($\bar{1}$11) surface of hydroxylated monoclinic HfO$_2$, 2.3 bridging and 2.3 terminal OH/nm², etch step *Hf + *OH + HF(g) + HF(g) → *Hf-F + HF(g) + H2O(g) (HF turning OH into H2O, with a second HF as the proton's relay), surface unit cell of 1.31 nm²
functional: rev-vdW-DF2//r2SCAN+rVV10
remark: not checked against measurements; a better way to the gas may need less
total desorption energy of both gaseous products: 2.17 eV

amorphous indium gallium oxide with an atomic In:Ga ratio of 3:1, In atom (bonded to 5 O; 3.28 Å from the defect) at an O vacancy holding one H (charge +1; as H on metal; the missing O was bonded to 4 In; nearest metals In at 2.0 Å, In at 2.2 Å, In at 2.4 Å, In at 2.6 Å and In at 3.3 Å)
functional: DFT-r2SCAN
remark: such values missed their lab check, which had only other elements; a learned potential made the glass
QCC C_Q for In-115: -291 MHz
η$_Q$: 0.51

O interstitial in 2:3:1 (In:Ga:Zn) amorphous In-Ga-Zn oxide
functional: HISS
remark: a learned potential made the glass; not checked against measurements; it may sooner change its charge at most sites; a lower hop is often missed
standard deviation over sites of the lowest single-hop barrier (charge 0, the O-O bond passes to another pair of O): 0.28 eV

In-Ga-Zn oxide (amorphous, 2:1:3 metal atomic ratio), In atom (with a share of the trapped electrons; neighbours O at 2.20, 2.28 and 2.45 Å; H at 2.43 Å; nearest metal Zn at 3.08 Å; 1.79 Å from the defect) at an O vacancy holding one H (charge -1; as H on metal; the missing O was bonded to 2 In, 1 Ga and 1 Zn; nearest metals In at 1.8 Å, In at 2.2 Å, Ga at 2.4 Å, Zn at 2.8 Å and Zn at 3.4 Å)
functional: LAK on r2SCAN geometries
remark: such values missed their lab check, which had only other elements; a learned potential made the glass; it may ionize in a larger cell; metals trap two of the electrons, and in HSE06 such forms are almost never as stable as charge +1; includes a lasting rearrangement of the glass
QCC C_Q for In-115: -299 MHz
η$_Q$: 0.70

the gas-phase insertion SiBr4 + GeH2 → GeH2BrSiBr3
functional: transition-state theory with Eckart tunneling on ωB97M-V//ωB97X-D3(BJ)
remark: this method missed its lab check on rates; overstated, as the saddle lies below the reactants; may be far slower at low pressure
log10 per-collision reaction probability (HPL, 100 °C): -4.9
log10 per-collision reaction probability (HPL, 200 °C): -4.8
log10 per-collision reaction probability (HPL, 300 °C): -4.7
log10 per-collision reaction probability (HPL, 400 °C): -4.6

molybdenum (Im$\bar{3}$m, no. 229), interstitial H paired with Si substituting for Mo, 108-site supercell, pair separation 4.75 Å, 1 common host neighbor, H coordinated by 4 Mo
functional: DFT-r2SCAN
change in relaxation volume upon pair formation: 0.0 Å3
largest displacement among the host lattice atoms: 0.13 Å
q$_{Bader}$(Si): -0.54 e
minimum Si-Mo distance: 2.74 Å
offset Δr(Si) from the lattice site: 0.00 Å
q$_{Bader}$(H): -0.53 e

bilayer of GaSe-type GaInS2 (S-In-Ga-S from the bottom) on ZrS2 midway between AbC AbbA and AbC BccB stacking, site letters run upward, cations lowercase and anions uppercase, layers constrained to equal in-plane lattice constants
functional: r2SCAN+rVV10
remark: not checked against measurements
energy relative to AbC AbbA stacking: 17.71 meV per unit cell
interlayer gap Δz between the interfacial atomic planes: 3.167 Å
electrostatic potential of the top vacuum region relative to the bottom one: 439.3 mV

germanium, W at a substitutional site (WGe), at the measured lattice, charge -1, spin 1/2, about D2d symmetry, nucleus: W with 4 Ge at 2.44 to 2.45 Å, part of the defect and with the most spin
functional: PBEsol on HSE06 geometries
net spin within the atom's Voronoi cell: 0.754 electrons

hafnium (P6$_3$/mmc, no. 194), migration of the Mn interstitial
functional: DFT-r2SCAN
remark: not checked against measurements; activation energies built on it missed their lab check
migration energy along [001]: 0.15 eV
3D migration barrier: 0.44 eV

O_3≡Ge• center near the Ge(001)/nitrided GeO$_2$ interface, 5.1 Å into the amorphous GeO2 from interface 1, total charge 0, reaction: Ge• + HCl → Ge-Cl + H
functional: LC-ωPBE + transition-state theory with a kT/h prefactor
remark: one path at one site in one model; the released atom ends up bonded, not free; not checked against measurements
log10 of the ZPE-corrected forward rate constant in s⁻¹ at 125 °C: 2.1
log10 of the ZPE-corrected forward rate constant in s⁻¹ at 400 °C: 6.8
log10 of the ZPE-corrected reverse rate constant in s⁻¹ at 125 °C: -3.2
log10 of the ZPE-corrected reverse rate constant in s⁻¹ at 400 °C: 3.6

In-Ga-Zn oxide (amorphous, 1:3:2 metal atomic ratio), O atom (of a hydroxyl; neighbours In at 2.09 Å (which has 5 O), In at 2.16 Å (6 O); H at 0.986 Å; 0.99 Å from the defect) at interstitial H (charge +1; as a hydroxyl; nearest metals Ga at 2.4 Å, In at 2.5 Å, In at 2.5 Å, Zn at 2.7 Å and Ga at 2.9 Å)
functional: DFT-r2SCAN
remark: such values missed their lab check; a learned potential made the glass
¹⁷O QCC (C_Q): 6.85 MHz
η$_Q$: 0.34

solid Ru(thd)3, molecular crystal, space group C2/c, 4 formula units per primitive cell, hypothetical packing copied from the Sc analogue, an ordered model of a disordered crystal
functional: r2SCAN+rVV10//rev-vdW-DF2
remark: the same calculation in rev-vdW-DF2 missed its lab check on differences between like compounds
energy of sublimation in the static-lattice approximation: 158.2 kJ/mol
estimated sublimation enthalpy ΔH$_{sub}$ at 298 K (static ΔE$_{sub}$ − 2RT): 153.3 kJ/mol

gaseous AsH2(NiPr2)⁺, doublet, cation of: (diisopropylamino)arsine
functional: ωB97X-D3(BJ)
remark: the ion is at best metastable
As Hirshfeld charge: 0.34 e
Hirshfeld net atomic charge of each hydrogen atom bonded only to the central arsenic atom: 0.03 e
q$_{Hirsh}$(NiPr₂): 0.60 e
As Hirshfeld spin population: 0.12
Hirshfeld spin on each terminal H bound directly to the central As: 0.04
Hirshfeld α−β spin population on the diisopropylamido ligand: 0.83

gallium arsenide, Pd on the Ga site (PdGa), charge 0, spin 3/2, about Td symmetry, nucleus: Ga with 4 As at 2.45 Å, 8.01 Å from the atom with the most spin, mean of 12 alike
functional: r2SCAN on HSE06 geometries
remark: the ground state is unsure
net spin within the atom's Voronoi cell: 0.007 electrons

zinc-blende ZnSe (F-43m), N on Se's site, charge -1, atom: Se with 4 Zn at 2.44 to 2.55 Å, 3.9 Å from the defect
functional: PBEsol ΔSCF on r2SCAN geometries
remark: such values missed their lab check, which had only other elements
E$_B$(Se 3d) − E$_B$(Se 3d, perfect crystal): -0.39 eV

defect complex of an oxygen vacancy and an added hydrogen atom near the a-HfO$_2$/a-Al$_2$O$_3$ heterointerface, at a depth of 0.1 Å in amorphous Al$_2$O$_3$ from interface 1
functional: HISS
remark: one site in one model; the same calculation in HSE06 missed its lab check
(+1/-1) charge transition level above the VBM of amorphous HfO$_2$: 5.35 eV

underdense amorphous InGaZnO$_4$ of density 4.75 g/cm³, In atom (bonded to 5 O; 3.28 Å from the defect) at an O vacancy holding one H (charge -1; as H on metal; the missing O was bonded to 3 In; nearest metals In at 1.7 Å, In at 1.7 Å, In at 2.2 Å, Zn at 3.1 Å and Zn at 3.3 Å)
functional: DFT-r2SCAN
remark: such values missed their lab check, which had only other elements; a learned potential made the glass; it may ionize in a larger cell; metals trap two of the electrons, and in HSE06 such forms are almost never as stable as charge +1
QCC C_Q for In-115: -181 MHz
η$_Q$: 0.70

alpha-alumina (R$\bar{3}$c, no. 167), F-La pair (FO–LaAl), charge state 0, total spin 1/2, approximate point group C1
functional: DFT-HSE06
remark: this charge is never the stable one
summed spin population Σρ(Al): 0.42 electrons
summed spin population Σρ(F): 0.13 electrons
summed spin population Σρ(La): 0.19 electrons
summed spin population Σρ(O): 0.27 electrons

aluminum nitride, C-vacancy pair (CN–VAl), spin state with total moment 0 μB for defect charge 0 and 1 μB for defect charge -1, metastable form of the defect at charge -1
functional: HISS
remark: it has rearranged away from the named sites; one charge is never the lowest (negative U); the same atoms are lower as another defect; such values missed their lab check
E$_{em}$^vert (e⁻ capture, initial q = 0): 1.07 eV
vertical electron photoionization energy of the defect in charge state -1: 3.14 eV
vertical transition energy for radiative hole capture, initial charge state -1: 3.48 eV
vertical valence-band-to-defect transition energy, initial charge 0: 5.54 eV

diamond cubic Si (Fd-3m), N on Si's site next to S on Si's site, charge 0, spin 1/2, about C3v symmetry, nucleus: Si with 4 Si at 2.36 to 2.37 Å, 5.92 Å from the atom with the most spin, mean of 6 alike
functional: r2SCAN on HSE06 geometries
remark: the cell is far too small for this state; sensitive to the k-mesh; the isotropic part lacks core polarization
A$_{iso}$(²⁹Si): -15.1 MHz
²⁹Si anisotropic HFCC A$_{aniso}$ (A∥ = A$_{iso}$ + 2A_aniso): -0.46 MHz

tetragonal (P42/nmc) phase of ZrO$_2$ doped with Eu on 6.25% of cation sites, with 1.56% of the O sites vacant for charge compensation, no applied stress, one SQS realization with cell contents Zr$_{30}$Eu$_2$O$_{63}$
functional: DFT-PBEsol
remark: the same calculation in r2SCAN+rVV10 missed its lab check
ΔE vs. Pca2_1: -1.8 meV per formula unit

(010) surface of β-Ga$_2$O$_3$, hydroxylated with 5.8 terminal and 5.8 bridging OH groups per nm², following adsorption of 5.8 HF per nm², surface unit cell of 1.37 nm²
functional: r2SCAN+rVV10
remark: the starting surface has a lower form
valence band maximum of the slab's upper half relative to vacuum: -7.46 eV
LUMO level of the upper half of the slab relative to vacuum: -3.94 eV

Sr-doped polar orthorhombic Hf$_{0.5}$Zr$_{0.5}$O$_2$ (Pca2₁) with Sr on 3.12% of cation sites and charge-compensating vacancies on 1.56% of O sites, ε$_{xx}$ = ε$_{yy}$ = +1% referred to the polar phase's (111) plane, this phase's own lowest-energy orientation, one SQS realization, Zr$_{16}$Hf$_{15}$SrO$_{63}$
functional: r2SCAN+rVV10
average volume per cation: 34.15 Å3
mean in-plane stress (tensile positive): 3.4 GPa

the reaction Cu(hfac)(cod)(g) + 2 Al(CH3)3(g) → CuAl2(s) + cod(g) + CHCCHCCF2(g) + 2 HCHO(g) + 4 CH3F(g) + 1/2 H2(g), cod: 1,5-cyclooctadiene, hfac: hexafluoroacetylacetonate
functional: RPBE//rev-vdW-DF2
remark: this method missed its lab check, putting depositions too far uphill
reaction energy from total electronic energies: 5.00 eV
free energy of reaction, ΔG$_r$, at 200 °C and a partial pressure of 1 bar for each gas: 0.98 eV
free energy of reaction, ΔG$_r$, at 300 °C and a partial pressure of 1 bar for each gas: 0.20 eV
free energy of reaction, ΔG$_r$, at 400 °C and a partial pressure of 1 bar for each gas: -0.56 eV